## orthorhombic S3 Sc1 U1 (Cmcm, No. 63)
GGA-PBEsol results
mean density of states in a window of roughly ±0.4 eV centred on E_F: 1.308 states/eV per atom
degree of spin polarisation around E_F: 81.77 %
maximum spin magnetic moment on a single atom: 2.027 Bohr magnetons

## tetragonal Bi1 O2 Sc2 (I4/mmm, No. 139), phosphorus replacing bismuth, 1 in 5
HSE results
mean density of states in a window of roughly ±0.4 eV centred on E_F: 0.112 states/eV per atom

## cubic Cu4 Nb1 Pd1 (F-43m, No. 216), neutral palladium vacancy, 24-atom cell
GGA-PBEsol results
mean density of states in a window of roughly ±0.4 eV centred on E_F: 0.590 states/eV per atom

## SrAg3Ga9 (P-1)
r²SCAN results
mean density of states in a window of roughly ±0.4 eV centred on E_F: 0.321 states/eV per atom

## infinite-layer SrCuO2
HSE results
mean density of states in a window of roughly ±0.4 eV centred on E_F: 0.140 states/eV per atom

## In4SeS (Pm)
GGA-PBEsol results
mean density of states in a window of roughly ±0.4 eV centred on E_F: 0.286 states/eV per atom
energy of mixing ΔE_mix (reference states: In2Se and In2S, both in space group Cmcm): 5.265 meV per atom

## SrZn2AlSi (I4mm), neutral Si vacancy, 25-atom cell
r²SCAN results
mean density of states in a window of roughly ±0.4 eV centred on E_F: 0.293 states/eV per atom

## monoclinic Si6 Ti3 V2 Zr1 (Pm, No. 6), neutral zirconium-on-vanadium antisite defect (next to 8 Si, 2 Ti and 2 V), 24-atom cell
HSE results
mean density of states in a window of roughly ±0.4 eV centred on E_F: 0.455 states/eV per atom

## Ta2VFe3 (P63/mmc), neutral Ta vacancy, 36-atom cell
GGA-PBEsol results
mean density of states in a window of roughly ±0.4 eV centred on E_F: 1.252 states/eV per atom
degree of spin polarisation around E_F: -8.50 %
total magnetization of the cell: 12.37 Bohr magnetons
maximum spin magnetic moment on a single atom: 1.030 Bohr magnetons

## tetragonal Ge1 Si3 Ta1 W1 (P4mm, No. 99)
optB88-vdW results
mean density of states in a window of roughly ±0.4 eV centred on E_F: 0.243 states/eV per atom

## monoclinic Nb4 S2 Se2 Ta1 (C2/m, No. 12)
r²SCAN+SOC results
mean density of states in a window of roughly ±0.4 eV centred on E_F: 0.491 states/eV per atom

## orthorhombic Mn1 O4 Sn1 Zn1 (Imma, No. 74), antimony replacing tin, 1 in 4
r²SCAN results
mean density of states in a window of roughly ±0.4 eV centred on E_F: 0.226 states/eV per atom
total magnetization of the cell: 0.005 Bohr magnetons
maximum spin magnetic moment on a single atom: 4.319 Bohr magnetons

## tetragonal Ba1 P2 Pd4 Sn1 (P4/mmm, No. 123), neutral phosphorus-on-palladium antisite defect, 32-atom cell
GGA-PBEsol results
mean density of states in a window of roughly ±0.4 eV centred on E_F: 0.524 states/eV per atom

## Zr2ZnSi (Amm2)
r²SCAN+rVV10 results
mean density of states in a window of roughly ±0.4 eV centred on E_F: 0.588 states/eV per atom

## Ir, substitutional rhenium atom, 1.85% Re
r²SCAN results
mean density of states in a window of roughly ±0.4 eV centred on E_F: 0.833 states/eV per atom

## tetragonal Cu2 In1 O4 (I4_1/a, No. 88), neutral indium-on-copper antisite defect, 28-atom cell
r²SCAN+rVV10 results
mean density of states in a window of roughly ±0.4 eV centred on E_F: 0.210 states/eV per atom
degree of spin polarisation around E_F: 81.35 %
total magnetization of the cell: 3.999 Bohr magnetons
maximum spin magnetic moment on a single atom: 0.516 Bohr magnetons

## orthorhombic Rh2 Sn2 Sr1 (Cmme, No. 67), antimony replacing tin (5-fold site), 1 in 12
HSEsol results
mean density of states in a window of roughly ±0.4 eV centred on E_F: 0.455 states/eV per atom

## tetragonal Ni6 S2 Si1 (I4mm, No. 107), neutral nickel-on-silicon antisite defect, 36-atom cell
r²SCAN results
mean density of states in a window of roughly ±0.4 eV centred on E_F: 0.662 states/eV per atom
degree of spin polarisation around E_F: -9.06 %
total magnetization of the cell: 2.616 Bohr magnetons
maximum spin magnetic moment on a single atom: 1.068 Bohr magnetons

## tetragonal Fe1 Mn5 Ni4 (P4/m, No. 83)
N12 results
mean density of states in a window of roughly ±0.4 eV centred on E_F: 0.978 states/eV per atom
degree of spin polarisation around E_F: -6.89 %
maximum spin magnetic moment on a single atom: 3.459 Bohr magnetons

## hexagonal Al1 Ga2 N2 P1 (P6_3mc, No. 186), neutral nitrogen vacancy (next to 1 Al and 3 Ga), 36-atom cell
HSE results
mean density of states in a window of roughly ±0.4 eV centred on E_F: 0.096 states/eV per atom

## cubic Ni1 Pt4 U1 (F-43m, No. 216)
HSE results
mean density of states in a window of roughly ±0.4 eV centred on E_F: 0.775 states/eV per atom

## Y3ZrIr8 (Cm), Ca substituting for Y (next to 12 Ir, 1 Y and 3 Zr), 1 in 9
GGA-PBEsol results
mean density of states in a window of roughly ±0.4 eV centred on E_F: 0.734 states/eV per atom

## tetragonal Au4 Mg2 Ni1 (I4/mmm, No. 139), iron replacing nickel, 1 in 4
GGA-PBEsol results
mean density of states in a window of roughly ±0.4 eV centred on E_F: 0.376 states/eV per atom
degree of spin polarisation around E_F: -15.39 %
total magnetization of the cell: 2.39 Bohr magnetons
maximum spin magnetic moment on a single atom: 2.630 Bohr magnetons

## tetragonal Co1 Sn2 (I4/mcm, No. 140), germanium replacing cobalt, 1 in 8
HSE results
mean density of states in a window of roughly ±0.4 eV centred on E_F: 0.378 states/eV per atom